We ran PET-OMat-S (machine-learned potential) on Mg6AuAg (I4/mmm) and found that its elastic stiffness constant C44 is 45.09 GPa, its polycrystalline Poisson's ratio ν (Hill average) is 0.309, its longitudinal sound speed in the polycrystalline material is 3.955 km s⁻¹, its aggregate shear-wave velocity VS is 2.078 km s⁻¹ and its ΘD (elastic) is 254.4 K. When AgCd2GaSe4 (I-42m) is calculated with MACE-MPA-0 (machine-learned potential), the elastic stiffness constant C44 is 19.69 GPa, the highest Γ-point phonon frequency of the simulation cell is 207.1 cm-1, the polycrystalline Poisson's ratio ν (Hill average) is 0.353, the longitudinal sound speed in the polycrystalline material is 3.367 km s⁻¹, the aggregate shear-wave velocity VS is 1.606 km s⁻¹ and the ΘD (elastic) is 177.1 K. We ran PET-MAD-S 1.6 (machine-learned potential) on RbLiGeF6 (P312) and found that its elastic stiffness constant C44 is 16.23 GPa, its polycrystalline Poisson's ratio ν (Hill average) is 0.291, its longitudinal sound speed in the polycrystalline material is 3.928 km s⁻¹, its aggregate shear-wave velocity VS is 2.132 km s⁻¹ and its ΘD (elastic) is 284.9 K. When MgRh2Ga (Fm-3m) is calculated with GGA-PBEsol, the elastic stiffness constant C44 is 101.5 GPa, the polycrystalline Poisson's ratio ν (Hill average) is 0.278, the longitudinal sound speed in the polycrystalline material is 5.749 km s⁻¹, the aggregate shear-wave velocity VS is 3.188 km s⁻¹ and the ΘD (elastic) is 441.1 K. When CaSr3Zn2 (P4mm) is calculated with SevenNet-0 (machine-learned potential), the elastic stiffness constant C44 is 7.03 GPa, the polycrystalline Poisson's ratio ν (Hill average) is 0.300, the longitudinal sound speed in the polycrystalline material is 2.901 km s⁻¹, the aggregate shear-wave velocity VS is 1.550 km s⁻¹ and the ΘD (elastic) is 155.2 K. We ran PET-MAD-S 1.6 (machine-learned potential) on ScB2C2 (I4/mcm) and found that its elastic stiffness constant C44 is 56.52 GPa, its polycrystalline Poisson's ratio ν (Hill average) is 0.255, its longitudinal sound speed in the polycrystalline material is 9.800 km s⁻¹, its aggregate shear-wave velocity VS is 5.618 km s⁻¹ and its ΘD (elastic) is 889.3 K. When Zn2OS (I-42d) is calculated with MACE-MPA-0 (machine-learned potential), the elastic stiffness constant C44 is 51.62 GPa, the polycrystalline Poisson's ratio ν (Hill average) is 0.329, the longitudinal sound speed in the polycrystalline material is 5.260 km s⁻¹, the aggregate shear-wave velocity VS is 2.657 km s⁻¹ and the ΘD (elastic) is 353.5 K. We ran GGA-PBEsol on half-Heusler TiIrSb and found that its elastic stiffness constant C44 is 73.21 GPa, its polycrystalline Poisson's ratio ν (Hill average) is 0.327, its longitudinal sound speed in the polycrystalline material is 5.000 km s⁻¹, its aggregate shear-wave velocity VS is 2.537 km s⁻¹ and its ΘD (elastic) is 317.4 K. When Hf2Mo2CN3 (P4/mmm) is calculated with SevenNet-0 (machine-learned potential), the elastic stiffness constant C44 is 25.32 GPa, the polycrystalline Poisson's ratio ν (Hill average) is 0.391, the longitudinal sound speed in the polycrystalline material is 5.942 km s⁻¹, the aggregate shear-wave velocity VS is 2.510 km s⁻¹ and the ΘD (elastic) is 380.0 K. When SrGaPO (P3m1) is calculated with PET-MAD-S 1.6 (machine-learned potential), the elastic stiffness constant C44 is 43.91 GPa, the polycrystalline Poisson's ratio ν (Hill average) is 0.259, the longitudinal sound speed in the polycrystalline material is 5.563 km s⁻¹, the aggregate shear-wave velocity VS is 3.171 km s⁻¹ and the ΘD (elastic) is 390.4 K. We ran GGA-PBEsol on HfCr2SiC4 (P3m1) and found that its elastic stiffness constant C44 is 19.07 GPa, its polycrystalline Poisson's ratio ν (Hill average) is 0.403, its longitudinal sound speed in the polycrystalline material is 6.226 km s⁻¹, its aggregate shear-wave velocity VS is 2.509 km s⁻¹ and its ΘD (elastic) is 376.8 K. Measurements on ScB2 (P6/mmm) find a Debye temperature of 790 K (calorimetric). When AlB2-type ScB2 (P6/mmm) is calculated with PET-OMAD-S (machine-learned potential), the elastic stiffness constant C44 is 169.7 GPa, the polycrystalline Poisson's ratio ν (Hill average) is 0.120, the longitudinal sound speed in the polycrystalline material is 10.58 km s⁻¹, the aggregate shear-wave velocity VS is 6.950 km s⁻¹ and the ΘD (elastic) is 1058 K.